First-principles data

| Formula | Symmetry | Functional | Density [g/cm³] | Energy above competing phases [meV/atom] | Cohesive energy [eV/atom] |
|---|---|---|---|---|---|
| Mg2PI | R-3m | r²SCAN+rVV10 | 3.66 | 62 | 3.06 |